When Co₂Ni₂PtCuAl₆ in No. 25 is calculated with GGA-PBE (remark: doubtful: it includes the strain energy of another functional's geometry), the energy of mixing from Co2Ni3CuAl6 and Co2Pt3CuAl6 in the Pmm2 structure is 9.703 meV/atom.